Simulation summary

At the LAK on r2SCAN geometries level, an H atom (neighbours Zn at 1.83 Å (which has 4 O), Zn at 2.09 Å (4 O); nearest O at 2.21 and 2.30 Å) with the most spin in its sphere at interstitial H (charge 0; as H on metal; nearest metals Zn at 1.8 Å, Zn at 2.1 Å, Ga at 2.4 Å, Zn at 2.4 Å and Zn at 2.9 Å) in amorphous In-Ga-Zn-O (In:Ga:Zn = 1:1:4) (remark: a learned potential made the glass; this form is never the stable one in HSE06) shows a s-channel spin population in the atom's projector augmented-wave sphere of 0.254 electrons.
At the HSE06 on r2SCAN geometries level, a Ga atom (neighbours O at 1.78, 1.84 and 1.88 Å; nearest metal In at 3.11 Å; 1.77 Å from the defect) at an O vacancy (charge +1; the missing O was bonded to 2 Ga and 1 Zn; nearest metals Ga at 1.8 Å, Ga at 1.8 Å, Zn at 2.1 Å, Ga at 2.9 Å and Zn at 3.5 Å) in amorphous In-Ga-Zn oxide (In:Ga:Zn = 1:3:2) (remark: a learned potential made the glass; this form is never the stable one in HSE06) shows a s-channel spin population in the atom's projector augmented-wave sphere of 0.027 electrons, a spin-up minus spin-down p occupancy of the atom's PAW sphere of 0.059 electrons and a local d spin magnetization in the PAW sphere of 0.014 electrons.
According to HSE06 on r2SCAN geometries, a Ga atom (neighbours O at 1.85, 1.86, 1.86 and 2.00 Å; nearest metal In at 3.15 Å; 2.04 Å from the defect) at an O vacancy (charge +1; the missing O was bonded to 3 Ga; nearest metals Ga at 1.8 Å, Ga at 2.0 Å, Ga at 2.2 Å, Zn at 2.9 Å and Ga at 2.9 Å) in amorphous In-Ga-Zn-O (In:Ga:Zn = 1:4:1) (remark: a learned potential made the glass; it may ionize in a larger cell; this form is never the stable one in HSE06) has a s-channel spin population in the atom's projector augmented-wave sphere of 0.008 electrons, a spin-up minus spin-down p occupancy of the atom's PAW sphere of 0.004 electrons and a local d spin magnetization in the PAW sphere of 0.001 electrons.
According to r2SCAN, an O atom (neighbours Zn at 1.95 Å (which has 4 O), In at 2.10 Å (4 O), In at 2.14 Å (5 O); 2.85 Å from the defect) at an O vacancy (charge +1; the missing O was bonded to 3 In and 1 Zn; nearest metals Zn at 1.8 Å, In at 2.3 Å, In at 2.5 Å, In at 2.8 Å and In at 2.9 Å) in amorphous In-Ga-Zn-O (In:Ga:Zn = 5:1:6) (remark: a learned potential made the glass; it may ionize in a larger cell; this form is never the stable one in HSE06) has a s-channel spin population in the atom's projector augmented-wave sphere of 0.007 electrons and a spin-up minus spin-down p occupancy of the atom's PAW sphere of 0.058 electrons.
According to HSE06 on r2SCAN geometries, an In atom (neighbours O at 2.05, 2.12, 2.13, 2.13 and 2.32 Å; nearest metal In at 3.35 Å; 3.89 Å from the defect) at an O vacancy holding one H (charge 0; as H on metal; the missing O was bonded to 3 In and 1 Ga; nearest metals Ga at 1.8 Å, In at 2.2 Å, In at 2.4 Å, In at 2.8 Å and Ga at 3.0 Å) in amorphous ternary oxide containing indium and gallium in a mole ratio of 1 to 2 (remark: a learned potential made the glass; this form is never the stable one in HSE06) has a s-channel spin population in the atom's projector augmented-wave sphere of 0.003 electrons, a spin-up minus spin-down p occupancy of the atom's PAW sphere of 0.002 electrons and a local d spin magnetization in the PAW sphere of 0.000 electrons.
According to r2SCAN, an O atom (neighbours Ga at 1.88 Å (which has 4 O), In at 2.08 Å (6 O), In at 2.16 Å (5 O); 3.24 Å from the defect) at an O vacancy holding two H (charge +1; as H2; the missing O was bonded to 1 In, 2 Ga and 1 Zn; nearest metals Ga at 2.1 Å, Ga at 2.3 Å, In at 2.4 Å, Zn at 2.8 Å and Ga at 3.4 Å) in amorphous In-Ga-Zn-O (In:Ga:Zn = 2:3:1) (remark: a learned potential made the glass; this form is never the stable one in HSE06) has a s-channel spin population in the atom's projector augmented-wave sphere of 0.011 electrons and a spin-up minus spin-down p occupancy of the atom's PAW sphere of 0.042 electrons.
According to r2SCAN, an O atom (neighbours Ga at 1.87 Å (which has 4 O), Zn at 1.98 Å (4 O), In at 2.14 Å (5 O), Ga at 2.20 Å (5 O); 2.88 Å from the defect) at an O vacancy holding one H (charge 0; as H on metal; the missing O was bonded to 3 In; nearest metals In at 2.1 Å, In at 2.1 Å, In at 2.2 Å, Zn at 2.9 Å and Ga at 3.5 Å) in amorphous InGaZnO4 (cooled at 3 K/ps) (remark: a learned potential made the glass; it may ionize in a larger cell; this form is never the stable one in HSE06) has a s-channel spin population in the atom's projector augmented-wave sphere of 0.004 electrons and a spin-up minus spin-down p occupancy of the atom's PAW sphere of 0.028 electrons.
At the HSE06 on r2SCAN geometries level, a Zn atom (neighbours O at 1.93, 2.03 and 2.09 Å; nearest metal Zn at 2.76 Å; 1.88 Å from the defect) with the most spin in its sphere at an O vacancy (charge +1; the missing O was bonded to 4 Zn; nearest metals Zn at 1.9 Å, Zn at 1.9 Å, Zn at 2.1 Å, Zn at 2.8 Å and Ga at 3.3 Å) in amorphous ternary oxide containing gallium and zinc in a mole ratio of 1 to 1 (remark: a learned potential made the glass; this form is never the stable one in HSE06) shows a s-channel spin population in the atom's projector augmented-wave sphere of 0.076 electrons, a spin-up minus spin-down p occupancy of the atom's PAW sphere of 0.051 electrons and a local d spin magnetization in the PAW sphere of 0.008 electrons.
At the r2SCAN level, a Ga atom (neighbours O at 1.81, 1.86, 1.87 and 1.89 Å; nearest metal Ga at 3.09 Å; 5.15 Å from the defect) at an O vacancy holding one H (charge 0; as H on metal; the missing O was bonded to 2 Ga and 1 Zn; nearest metals Ga at 1.6 Å, Ga at 1.8 Å, Zn at 2.2 Å, Ga at 2.9 Å and Ga at 3.1 Å) in amorphous ternary oxide containing gallium and zinc in a mole ratio of 5 to 1 (remark: a learned potential made the glass; it may ionize in a larger cell; this form is never the stable one in HSE06) shows a s-channel spin population in the atom's projector augmented-wave sphere of 0.009 electrons, a spin-up minus spin-down p occupancy of the atom's PAW sphere of 0.003 electrons and a local d spin magnetization in the PAW sphere of 0.001 electrons.
According to HSE06 on r2SCAN geometries, an H atom (neighbours Zn at 1.61 Å (which has 2 O), In at 1.83 Å (4 O); nearest O at 2.48 and 2.81 Å) at an O vacancy holding one H (charge 0; as H on metal; the missing O was bonded to 2 In and 1 Zn; nearest metals Zn at 1.8 Å, In at 2.1 Å, In at 2.4 Å, Zn at 2.9 Å and Ga at 3.6 Å) in amorphous In-Ga-Zn oxide (In:Ga:Zn = 2:1:2) (remark: a learned potential made the glass; this form is never the stable one in HSE06) has a s-channel spin population in the atom's projector augmented-wave sphere of 0.016 electrons.
According to HSE06 on r2SCAN geometries, a Zn atom (neighbours O at 1.90, 1.93, 1.99 and 2.17 Å; nearest metal Zn at 3.04 Å; 4.34 Å from the defect) at an O vacancy (charge +1; the missing O was bonded to 2 Ga and 1 Zn; nearest metals Ga at 1.8 Å, Zn at 2.2 Å, Ga at 2.3 Å, Zn at 3.1 Å and Ga at 3.1 Å) in amorphous In-Ga-Zn-O (In:Ga:Zn = 1:3:6) (remark: a learned potential made the glass; it may ionize in a larger cell; this form is never the stable one in HSE06) has a s-channel spin population in the atom's projector augmented-wave sphere of 0.003 electrons, a spin-up minus spin-down p occupancy of the atom's PAW sphere of 0.002 electrons and a local d spin magnetization in the PAW sphere of 0.001 electrons.
According to r2SCAN, an In atom (neighbours O at 2.05, 2.06, 2.10, 2.22 and 2.42 Å; nearest metal Zn at 2.92 Å; 4.22 Å from the defect) at interstitial H (charge 0; as H on metal; nearest metals Zn at 1.7 Å, Zn at 1.7 Å, Zn at 2.4 Å, Zn at 2.5 Å and Zn at 2.9 Å) in amorphous ternary oxide containing indium and zinc in a mole ratio of 1 to 5 (remark: a learned potential made the glass; the structure isn't a minimum in HSE06; this form is never the stable one in HSE06) has a s-channel spin population in the atom's projector augmented-wave sphere of -0.001 electrons, a spin-up minus spin-down p occupancy of the atom's PAW sphere of 0.000 electrons and a local d spin magnetization in the PAW sphere of 0.001 electrons.
According to HSE06 on r2SCAN geometries, an In atom (neighbours O at 2.08, 2.09, 2.15, 2.16 and 2.33 Å; nearest metal Zn at 3.11 Å; 3.46 Å from the defect) at interstitial H (charge 0; as H on metal; nearest metals Zn at 1.7 Å, Zn at 1.8 Å, Zn at 2.5 Å, Zn at 2.8 Å and Zn at 2.8 Å) in amorphous ternary oxide containing indium and zinc in a mole ratio of 1 to 3 (remark: a learned potential made the glass; the structure isn't a minimum in HSE06; this form is never the stable one in HSE06) has a s-channel spin population in the atom's projector augmented-wave sphere of -0.001 electrons, a spin-up minus spin-down p occupancy of the atom's PAW sphere of -0.001 electrons and a local d spin magnetization in the PAW sphere of 0.000 electrons.
At the r2SCAN level, a Zn atom (neighbours O at 1.95, 1.98, 2.01 and 2.06 Å; H at 1.88 Å; nearest metal Zn at 2.87 Å; 1.88 Å from the defect) at interstitial H (charge 0; as H on metal; nearest metals Zn at 1.8 Å, Zn at 1.9 Å, Zn at 2.6 Å, Ga at 2.6 Å and Zn at 3.0 Å) in amorphous In-Ga-Zn-O (In:Ga:Zn = 2:1:3) (remark: a learned potential made the glass; the structure isn't a minimum in HSE06; this form is never the stable one in HSE06) shows a s-channel spin population in the atom's projector augmented-wave sphere of -0.008 electrons, a spin-up minus spin-down p occupancy of the atom's PAW sphere of 0.003 electrons and a local d spin magnetization in the PAW sphere of 0.042 electrons.
According to LAK on r2SCAN geometries, a Zn atom (neighbours O at 1.87, 1.95, 1.97 and 2.12 Å; nearest metal Zn at 2.87 Å; 4.55 Å from the defect) at interstitial H (charge 0; as H on metal; nearest metals In at 1.9 Å, Ga at 2.5 Å, In at 3.0 Å, Zn at 3.2 Å and In at 3.3 Å) in amorphous In-Ga-Zn oxide (In:Ga:Zn = 2:1:1) (remark: a learned potential made the glass; the structure isn't a minimum in HSE06; this form is never the stable one in HSE06) has a s-channel spin population in the atom's projector augmented-wave sphere of -0.001 electrons, a spin-up minus spin-down p occupancy of the atom's PAW sphere of 0.001 electrons and a local d spin magnetization in the PAW sphere of 0.010 electrons.
At the HSE06 on r2SCAN geometries level, a Zn atom (neighbours O at 1.83, 1.89 and 2.00 Å; H at 1.69 Å; nearest metal Zn at 2.65 Å; 1.69 Å from the defect) at an O vacancy holding two H (charge +1; as two H on metals; the missing O was bonded to 2 In, 1 Ga and 1 Zn; nearest metals In at 2.1 Å, In at 2.1 Å, Ga at 2.3 Å, Zn at 2.8 Å and Ga at 3.3 Å) in amorphous In-Ga-Zn-O (In:Ga:Zn = 3:1:2) (remark: a learned potential made the glass; this form is never the stable one in HSE06) shows a s-channel spin population in the atom's projector augmented-wave sphere of -0.014 electrons, a spin-up minus spin-down p occupancy of the atom's PAW sphere of 0.021 electrons and a local d spin magnetization in the PAW sphere of 0.080 electrons.
At the LAK on r2SCAN geometries level, an O atom (neighbours Zn at 1.92 Å (which has 3 O), Zn at 1.94 Å (4 O), Zn at 1.97 Å (4 O), Zn at 2.04 Å (5 O); 2.49 Å from the defect) at interstitial H (charge 0; as H on metal; nearest metals Zn at 1.8 Å, Zn at 1.8 Å, Zn at 2.6 Å, Zn at 2.7 Å and Zn at 3.1 Å) in amorphous ternary oxide containing gallium and zinc in a mole ratio of 1 to 5 (remark: a learned potential made the glass; the structure isn't a minimum in HSE06; this form is never the stable one in HSE06) shows a s-channel spin population in the atom's projector augmented-wave sphere of 0.003 electrons and a spin-up minus spin-down p occupancy of the atom's PAW sphere of 0.138 electrons.
According to HSE06 on r2SCAN geometries, a Zn atom (neighbours O at 1.93, 1.96, 1.96 and 2.00 Å; H at 1.71 Å; nearest metal Ga at 2.88 Å; 1.71 Å from the defect) at interstitial H (charge 0; as H on metal; nearest metals Zn at 1.7 Å, Ga at 1.9 Å, Ga at 2.6 Å, Zn at 2.8 Å and Ga at 3.4 Å) in amorphous Ga-Zn oxide (Ga:Zn = 2:1) (remark: a learned potential made the glass; the structure isn't a minimum in HSE06; this form is never the stable one in HSE06) has a s-channel spin population in the atom's projector augmented-wave sphere of -0.009 electrons, a spin-up minus spin-down p occupancy of the atom's PAW sphere of 0.003 electrons and a local d spin magnetization in the PAW sphere of 0.079 electrons.
According to HSE06 on r2SCAN geometries, an O atom (neighbours Zn at 2.00 Å (which has 4 O), In at 2.08 Å (4 O), In at 2.17 Å (5 O), In at 2.31 Å (6 O); 2.79 Å from the defect) at an O vacancy (charge +1; the missing O was bonded to 3 In; nearest metals In at 1.9 Å, In at 2.1 Å, In at 2.2 Å, Zn at 3.5 Å and Zn at 3.6 Å) in amorphous ternary oxide containing indium and zinc in a mole ratio of 2 to 1 (remark: a learned potential made the glass; the structure isn't a minimum in HSE06; it may ionize in a larger cell; this form is never the stable one in HSE06) has a s-channel spin population in the atom's projector augmented-wave sphere of 0.006 electrons and a spin-up minus spin-down p occupancy of the atom's PAW sphere of 0.044 electrons.
At the HSE06 on r2SCAN geometries level, an O atom (neighbours In at 2.10 Å (which has 4 O), In at 2.24 Å (6 O), In at 2.44 Å (6 O), In at 2.46 Å (6 O); 3.37 Å from the defect) at an O vacancy (charge +1; the missing O was bonded to 4 In; nearest metals In at 2.1 Å, In at 2.2 Å, In at 2.6 Å, In at 2.6 Å and In at 3.7 Å) in amorphous In-Ga-Zn-O (In:Ga:Zn = 3:1:1) (remark: a learned potential made the glass; the structure isn't a minimum in HSE06; it may ionize in a larger cell; this form is never the stable one in HSE06) shows a s-channel spin population in the atom's projector augmented-wave sphere of 0.005 electrons and a spin-up minus spin-down p occupancy of the atom's PAW sphere of 0.051 electrons.
At the r2SCAN level, a Zn atom (neighbours O at 1.90, 1.97, 2.03 and 2.27 Å; H at 1.85 Å; nearest metal Zn at 2.91 Å; 1.85 Å from the defect) at interstitial H (charge 0; as H on metal; nearest metals Zn at 1.7 Å, Zn at 1.9 Å, Ga at 2.9 Å, Zn at 3.6 Å and Ga at 3.7 Å) in amorphous Ga-Zn oxide (Ga:Zn = 1:2) (remark: a learned potential made the glass; the structure isn't a minimum in HSE06; this form is never the stable one in HSE06) shows a s-channel spin population in the atom's projector augmented-wave sphere of -0.009 electrons, a spin-up minus spin-down p occupancy of the atom's PAW sphere of -0.003 electrons and a local d spin magnetization in the PAW sphere of 0.057 electrons.
According to LAK on r2SCAN geometries, a Zn atom (neighbours O at 1.93, 1.93 and 2.08 Å; nearest metal Ga at 2.81 Å; 2.14 Å from the defect) at an O vacancy holding one H (charge 0; as H on metal; the missing O was bonded to 2 Ga and 1 Zn; nearest metals Ga at 1.6 Å, Zn at 2.1 Å, Ga at 2.3 Å, Ga at 3.1 Å and Zn at 3.1 Å) in amorphous In-Ga-Zn-O (In:Ga:Zn = 1:2:1) (remark: a learned potential made the glass; this form is never the stable one in HSE06) has a s-channel spin population in the atom's projector augmented-wave sphere of 0.050 electrons, a spin-up minus spin-down p occupancy of the atom's PAW sphere of 0.053 electrons and a local d spin magnetization in the PAW sphere of 0.011 electrons.
According to LAK on r2SCAN geometries, an In atom (neighbours O at 2.12, 2.14, 2.15 and 2.19 Å; nearest metal Zn at 3.10 Å; 2.06 Å from the defect) with the most spin in its sphere at an O vacancy (charge +1; the missing O was bonded to 3 In; nearest metals In at 2.1 Å, In at 2.2 Å, In at 2.3 Å, Ga at 3.0 Å and Ga at 3.4 Å) in amorphous In-Ga-Zn-O (In:Ga:Zn = 3:2:1) (remark: a learned potential made the glass; it may ionize in a larger cell; this form is never the stable one in HSE06) has a s-channel spin population in the atom's projector augmented-wave sphere of 0.085 electrons, a spin-up minus spin-down p occupancy of the atom's PAW sphere of 0.066 electrons and a local d spin magnetization in the PAW sphere of 0.007 electrons.
At the HSE06 on r2SCAN geometries level, a Ga atom (neighbours O at 1.82, 1.83 and 1.90 Å; nearest metal Ga at 3.15 Å; 1.87 Å from the defect) with the most spin in its sphere at an O vacancy (charge +1; the missing O was bonded to 3 Ga; nearest metals Ga at 1.9 Å, Ga at 2.1 Å, Ga at 2.3 Å, Ga at 3.3 Å and In at 3.4 Å) in amorphous ternary oxide containing indium and gallium in a mole ratio of 1 to 1 (remark: a learned potential made the glass; the structure isn't a minimum in HSE06; it may ionize in a larger cell; this form is never the stable one in HSE06) shows a s-channel spin population in the atom's projector augmented-wave sphere of 0.087 electrons, a spin-up minus spin-down p occupancy of the atom's PAW sphere of 0.090 electrons and a local d spin magnetization in the PAW sphere of 0.011 electrons.
According to HSE06 on r2SCAN geometries, a Ga atom (neighbours O at 1.87, 1.91 and 1.92 Å; H at 2.16 Å; nearest metal Ga at 2.81 Å; 1.84 Å from the defect) with the most spin in its sphere at an O vacancy holding one H (charge 0; as H on metal; the missing O was bonded to 3 Ga; nearest metals Ga at 1.8 Å, Ga at 1.9 Å, Ga at 2.1 Å, Ga at 3.1 Å and Ga at 3.3 Å) in Ga₂O₃ in the amorphous phase (remark: a learned potential made the glass; this form is never the stable one in HSE06) has a s-channel spin population in the atom's projector augmented-wave sphere of 0.122 electrons, a spin-up minus spin-down p occupancy of the atom's PAW sphere of 0.087 electrons and a local d spin magnetization in the PAW sphere of 0.005 electrons.
At the HSE06 on r2SCAN geometries level, an In atom (neighbours O at 2.17, 2.18, 2.20, 2.24 and 2.26 Å; nearest metal In at 3.17 Å; 1.98 Å from the defect) at an O vacancy (charge +1; the missing O was bonded to 3 In; nearest metals In at 1.9 Å, In at 2.0 Å, In at 2.9 Å, In at 3.6 Å and In at 3.7 Å) in In₂O₃ in the amorphous phase (remark: a learned potential made the glass; it may ionize in a larger cell; this form is never the stable one in HSE06) shows a s-channel spin population in the atom's projector augmented-wave sphere of 0.052 electrons, a spin-up minus spin-down p occupancy of the atom's PAW sphere of 0.033 electrons and a local d spin magnetization in the PAW sphere of 0.006 electrons.
According to HSE06 on r2SCAN geometries, an In atom (neighbours O at 2.05, 2.11, 2.11, 2.19 and 2.55 Å; nearest metal Zn at 3.05 Å; 4.22 Å from the defect) at an O vacancy (charge +1; the missing O was bonded to 1 In, 1 Ga and 1 Zn; nearest metals Ga at 1.7 Å, Zn at 1.9 Å, In at 2.1 Å, In at 3.2 Å and Ga at 3.3 Å) in amorphous In-Ga-Zn oxide (In:Ga:Zn = 4:2:3) (remark: a learned potential made the glass; this form is never the stable one in HSE06) has a s-channel spin population in the atom's projector augmented-wave sphere of 0.002 electrons, a spin-up minus spin-down p occupancy of the atom's PAW sphere of 0.000 electrons and a local d spin magnetization in the PAW sphere of 0.000 electrons.
At the HSE06 on r2SCAN geometries level, a Zn atom (neighbours O at 1.97, 1.98, 2.03 and 2.11 Å; nearest metal Zn at 2.90 Å; 3.22 Å from the defect) at interstitial H (charge 0; as H on metal; nearest metals Zn at 1.8 Å, Zn at 1.8 Å, In at 3.0 Å, In at 3.1 Å and Zn at 3.2 Å) in amorphous ternary oxide containing indium and zinc in a mole ratio of 1 to 2 (remark: a learned potential made the glass; the structure isn't a minimum in HSE06; this form is never the stable one in HSE06) shows a s-channel spin population in the atom's projector augmented-wave sphere of -0.001 electrons, a spin-up minus spin-down p occupancy of the atom's PAW sphere of -0.001 electrons and a local d spin magnetization in the PAW sphere of 0.002 electrons.